Simulation summary

- Au2CuIn (I-4m2, no. 119): r²SCAN density 14.04 g/cm³, mean distance to the nearest neighbour 2.836 Å, lattice constant a 4.010 Å, lattice constant c 8.417 Å, shortest distance from Au to another atom 2.836 Å
- ordered PbSe0.5Te0.5 (P4/mmm, no. 123): HSE density 8.031 g/cm³, mean distance to the nearest neighbour 3.178 Å
- TiZrS2Se2 (P-3m1): r2SCAN+D3(BJ) density 4.484 g/cm³, mean distance to the nearest neighbour 2.535 Å, lattice constant a 3.611 Å, lattice constant c 23.68 Å, mean distance from the Zr site to its 6 nearest neighbours 2.602 Å
- WCu2Al (P4/mmm, no. 123): r²SCAN density 10.72 g/cm³, mean distance to the nearest neighbour 2.549 Å, lattice constant a 2.776 Å, lattice constant c 6.793 Å, mean distance from the W site to its 12 nearest neighbours 2.723 Å
- MgLuAg2 (P4/mmm, no. 123): r²SCAN density 8.510 g/cm³, mean distance to the nearest neighbour 2.944 Å, lattice constant a 3.434 Å, lattice constant c 6.866 Å, mean distance from the Lu site to its 14 nearest neighbours 3.207 Å
- boron nitride (R3m, no. 160): r²SCAN density 3.491 g/cm³, mean distance to the nearest neighbour 1.563 Å, lattice constant a 2.551 Å, lattice constant c 31.41 Å, mean distance from the B site to its 4 nearest neighbours 1.565 Å; vs measured: BN (phase not stated): density 2.2 g/cm³ (293 K)
- Na2O (P42/mnm): GGA-PBEsol density 2.074 g/cm³, mean distance to the nearest neighbour 2.284 Å, lattice constant a 5.224 Å, lattice constant c 3.636 Å, mean distance from the Na site to its 3 nearest neighbours 2.295 Å; vs measured: Na2O (fluorite, Fm-3m): density 2.39 g/cm³ (X-ray)
- PtPd5 (P-62m, no. 189): GGA-PBEsol density 13.73 g/cm³, mean distance to the nearest neighbour 2.712 Å, lattice constant a 4.712 Å, lattice constant c 4.574 Å, mean distance from the Pd site to its 12 nearest neighbours 2.748 Å